## chalcopyrite ZnGeAs2 in I-42d
r2SCAN+rVV10 results
formation enthalpy: -0.22 eV atom⁻¹
experimental value: formation enthalpy = -73.2 kJ/mol